Calculated properties

r2SCAN on r2SCAN+rVV10 geometries run on a-Si4O5N2, one Ne atom, at one cell's lowest site, centred 2.79 Å from the nearest atom of the undisturbed glass, closest contact Ne to O 2.82 Å (remark: not checked against measurements; a learned potential made the glass) finished: incorporation energy E_inc (free-gas reference, negative means bound) = -0.04 eV
r2SCAN+rVV10 run on sp²-bonded amorphous BN, one Xe atom, at one cell's lowest site, centred 3.09 Å from the nearest atom of the undisturbed glass, closest contact Xe to B 3.20 Å (remark: not checked against measurements; the glass is a bond-switching model) finished: incorporation energy E_inc (free-gas reference, negative means bound) = -0.16 eV, ZPE correction to the solution energy = 0.01 eV
r2SCAN on r2SCAN+rVV10 geometries run on hydrogen-free silicon oxycarbide glass with 9 atomic percent carbon (simulated as Si42C10O64), one triplet O2 molecule, at one cell's lowest site, centred 3.08 Å from the nearest atom of the undisturbed glass, closest contact O to O 3.02 Å (remark: not checked against measurements; the glass is a bond-switching model; the search can miss sites where the gas takes an electron or reacts) finished: incorporation energy E_inc (free-gas reference, negative means bound) = -0.09 eV
RPBE on r2SCAN geometries run on TiAlN2 (space group I41/amd, tetragonal), Ag substituting for Al, an ordered alloy (remark: not checked against measurements) finished: solution energy of Ag relative to bulk Ag and bulk Al = 5.04 eV
DFT-r2SCAN run on Al3Sc (space group Pm-3m, cubic), C at a vacancy trap on the Al sublattice, C next to 3 Al and 2 Sc, including the vacancy's formation, C taken from CH4 with release of H2, removed Al referred to the pure element (remark: not checked against measurements) finished: solution energy without ZPE correction = 3.71 eV, dissolution energy including zero-point vibrational energy = 3.15 eV
DFT-r2SCAN run on Nb2N (space group P-31m, trigonal), interstitial Si (remark: not checked against measurements; a lower, disordered structure isn't counted; it pushes an atom of N off its site) finished: solution energy of Si relative to bulk Si = 3.22 eV
PBEsol on r2SCAN geometries run on TiSi2 (space group Fddd, orthorhombic), Fe substituting for Ti, rich limits set by the pure elements or spontaneous vacancies, ignoring other compounds (remark: not checked against measurements) finished: Fe impurity formation energy in the Ti-rich limit, referenced to bulk Fe = 1.37 eV, Fe impurity formation energy in the Si-rich limit, referenced to bulk Fe = -0.64 eV
optB86b-vdW on r2SCAN geometries run on MoC (space group P-6m2, hexagonal), interstitial Cu (remark: not checked against measurements) finished: solution energy of Cu relative to bulk Cu = 5.86 eV
DFT-r2SCAN run on Ta2AlC (space group P63/mmc), W on Al's site (remark: not checked against measurements) finished: solution energy of W relative to bulk W and bulk Al = 1.49 eV
RPBE run on Fe (space group Im-3m, cubic), interstitial C, ferromagnetic, most stable site, C next to 6 Fe, C taken from diamond (remark: this method missed its lab check on heats of solution) finished: solution energy without ZPE correction = 0.51 eV
r2SCAN+rVV10 run on organosilicate glass (SiCOH) with one methyl group to three Si (modelled as Si30C10O55H30), one HCl molecule, at one cell's lowest site, centred 2.93 Å from the nearest atom of the undisturbed glass, closest contact H to O 1.93 Å (remark: not checked against measurements; the glass is a bond-switching model) finished: incorporation energy E_inc (free-gas reference, negative means bound) = -0.46 eV, ZPE correction to the solution energy = 0.05 eV
DD-PBE0 on r2SCAN geometries run on copper interstitial in amorphous TiSi2O6, charge +2, Fermi level at mid-gap, mean over cells' lowest sites (remark: not checked against measurements; a learned potential made the glass) finished: solution energy referenced to the isolated Cu atom = -2.69 eV
RPBE on rescaled r2SCAN geometries run on TaN (space group P-62m), interstitial H, most stable site, H next to 4 Ta and 6 N, H taken from H2 gas (remark: not checked against measurements) finished: solution energy without ZPE correction = 1.04 eV, solution energy including r2SCAN zero-point energy = 1.14 eV
PBEsol on r2SCAN geometries run on NiAl (space group Pm-3m, cubic), Fe substituting for Ni (remark: not checked against measurements) finished: solution energy of Fe relative to bulk Fe and bulk Ni = 0.65 eV
PBEsol on r2SCAN geometries run on interstitial Al atom in a-SiC:H with 42% H, charge 0, mean over cells' lowest sites (remark: not checked against measurements; the glass is a bond-switching model) finished: solution energy relative to bulk Al = 1.49 eV, solution energy referenced to the isolated Al atom = -2.32 eV
rev-vdW-DF2 on r2SCAN+rVV10 geometries run on BPSG oxide with atomic ratios B/Si = 3/14 and P/Si = 2/14 (simulation cell Si28B6P4O75), one HCl molecule, at one cell's lowest site, centred 3.07 Å from the nearest atom of the undisturbed glass, closest contact H to O 1.88 Å (remark: not checked against measurements; the glass is a bond-switching model; for the intact gas, which may also react with the glass) finished: incorporation energy E_inc (free-gas reference, negative means bound) = -0.35 eV
DFT-r2SCAN run on an extra Al atom in amorphous Ta4N, relaxed from the largest voids, mean over sites (remark: not checked against measurements; a learned potential made the glass) finished: solution energy relative to bulk Al = -0.41 eV
optB86b-vdW on r2SCAN geometries run on TiTaN2 (space group I41/amd, tetragonal), Cu substituting for N, an ordered alloy (remark: not checked against measurements) finished: E_sol(Cu) vs. bulk Cu and N2 = 5.64 eV
PBEsol on r2SCAN geometries run on Nb4N3 (space group I4/mmm), interstitial Ru (remark: not checked against measurements) finished: solution energy of Ru relative to bulk Ru = 5.28 eV
rev-vdW-DF2 on r2SCAN+rVV10 geometries run on FSG dielectric (SiOF) with [F] = 7 at.% (Si36F8O68), one Kr atom, at one cell's lowest site, centred 3.35 Å from the nearest atom of the undisturbed glass, closest contact Kr to F 3.39 Å (remark: not checked against measurements; the glass is a bond-switching model) finished: incorporation energy E_inc (free-gas reference, negative means bound) = -0.27 eV
r2SCAN on r2SCAN+rVV10 geometries run on hydrogenated amorphous silicon carbonitride (a-SiCN:H, 39 at.% H, Si36N22C28H54 cell), one CH4 molecule, at one cell's lowest site, centred 2.88 Å from the nearest atom of the undisturbed glass, closest contact H to H 2.37 Å (remark: not checked against measurements; the glass is a bond-switching model) finished: incorporation energy E_inc (free-gas reference, negative means bound) = -0.11 eV
r2SCAN+rVV10 run on amorphous SiO2 of low density, one N2 molecule, at one cell's lowest site, centred 3.28 Å from the nearest atom of the undisturbed glass, closest contact N to O 3.17 Å (remark: not checked against measurements; the glass is a bond-switching model) finished: incorporation energy E_inc (free-gas reference, negative means bound) = -0.24 eV, ZPE correction to the solution energy = 0.02 eV
PBEsol on r2SCAN geometries run on germanium interstitial in amorphous InGaZnO4, charge +4, Fermi level at mid-gap, mean over cells' lowest sites (remark: not checked against measurements; a learned potential made the glass) finished: solution energy relative to bulk Ge = -4.08 eV, solution energy referenced to the isolated Ge atom = -8.22 eV
HSE06 on r2SCAN geometries run on ruthenium interstitial in amorphous Hf2Si2O5N2, charge -1, Fermi level at mid-gap, mean over cells' lowest sites (remark: not checked against measurements; a learned potential made the glass) finished: solution energy referenced to the isolated Ru atom = -1.95 eV